Calculated properties

[DFT-r2SCAN] ordered Hf0.5Zr0.5O2 (space group Pc), gallium at the hafnium position (GaHf), net spin 1 μB at charge -2 and 0 μB at charge -3 (remark: one charge is never the lowest (negative U); the same atoms are lower as another defect; the host also self-traps holes; such barriers missed their lab check, and real ones can be far lower): ΔEb for hole capture, q = -3 (classical, from potential energy curves along the configuration coordinate) = 1.80 eV